Simulation summary

With PBE0-D3(BJ), we obtain for the gas-phase reaction Ni(CO)3(PF3) → Ni(CO)2(PF3) + CO a Ni-C distance to the leaving ligand in the reactant of 1.799 Å, a total Wiberg-Mayer bond order to the leaving ligand of 0.60, a relaxed force constant of the bond that breaks of 234 N/m, a Bader charge on the leaving ligand in the reactant of -0.12 e and an electronic dissociation energy to unrelaxed fragments of 174 kJ/mol.